Crystal  Space group  Functional  Minimum distance from S to its nearest neighbors [Å]  Maximum first-shell bond length around sulfur [Å]
TaVS5  Pm, #6  DFT-PBE  2.219  2.883